DFT results

compound & space group & experiment & method & ΔEf [eV per atom] \\
\hline
Sc5ZrAl2 & Pbam & - & r2SCAN & -0.3 \\
SrCu2Te2 & P-3m1 & - & r2SCAN+rVV10 & -0.8 \\
Ba5S4Br & Immm, #71 & - & r2SCAN+rVV10 & -2.4 \\
Ni9Al2Si & P4/mmm & - & r2SCAN & -0.4 \\
PtCu5Al6 & Immm, #71 & - & r2SCAN & -0.3 \\
Rh3PdIn4 & R-3m, #166 & - & r2SCAN & -0.5 \\
Zr2NiAs & Amm2, #38 & - & r2SCAN & -0.9 \\
Y4Pd15Bi & P4/mmm, #123 & - & r2SCAN & -0.8 \\
LaCu2GeSi & I4mm, #107 & - & r2SCAN & -0.6 \\
Mn3Sn5Cl16 & P1, #1 & - & r2SCAN+U+rVV10 & -1.3 \\
Cs2K3PuO6 & C2/m, #12 & - & r2SCAN+U & -2.0 \\
YFe4In & F-43m & - & r2SCAN & 0.0 \\
SBr4 & Ama2 & - & r2SCAN+rVV10 & 0.0 \\
Fr2RbH3 & I4/mmm, #139 & - & r2SCAN+rVV10 & -0.2 \\
Y4Ru3Ga & P4/mmm, #123 & - & r2SCAN & -0.4 \\
Ba2Sn3S8 & C2/m, #12 & - & r2SCAN+rVV10 & -1.1 \\
Sc3Ag2Al7 & R-3m, #166 & - & r2SCAN & -0.4 \\
LaPd2Al & R-3m & - & r2SCAN & -0.9 \\
LiB(OH)4 & Pbca & formation enthalpy -1627.5 kJ/mol & r2SCAN & -1.7 \\
ZnInF3 & Pm-3m, #221 & - & r2SCAN & -2.2 \\
C13H11NO & P-1, #2 & - & r2SCAN+rVV10 & -0.1 \\
TbDyNBrCl2 & C2/m & - & r2SCAN+rVV10 & -2.4 \\
Cr3FePd12 & P4/mmm, #123 & - & r2SCAN & -0.2 \\
VBe12 & I4/mmm & - & r2SCAN & -0.1 \\
BaLa3Ir & C2/m, #12 & - & r2SCAN & -0.4 \\
La2Zn & I4/mmm & - & r2SCAN & -0.2 \\
Mg4RuPtGe2 & P-6m2, #187 & - & r2SCAN & -0.5 \\
PdAg6Au12 & R-3 & - & r2SCAN & -0.1 \\
V4Mo3Mn & P4/mmm, #123 & - & r2SCAN & -0.1 \\
YO(NO3) & Pcca, #54 & - & r2SCAN+rVV10 & -1.9 \\
MgRhIn5 & P4/mmm & - & r2SCAN & -0.2 \\
12R-Rb2LiFeF6 & R-3m & - & r2SCAN+U & -3.0 \\